Computed values

formula, system, functional, remark, ¹⁷O quadrupole coupling constant (C_Q) [MHz]
amorphous InGaZnO_x (In/Ga/Zn molar ratio 2/2/1), "O atom (bonded to 3 Ga; 3.24 Å from the defect) at interstitial H (charge -1; as a hydroxyl; nearest metals Zn at 2.4 Å, Ga at 2.5 Å, In at 2.5 Å, In at 3.0 Å and Ga at 3.2 Å)", HSE06 on r2SCAN geometries, "such values missed their lab check; a learned potential made the glass; it may ionize in a larger cell; metals trap two of the electrons, and in HSE06 such forms are almost never as stable as charge +1", 5.97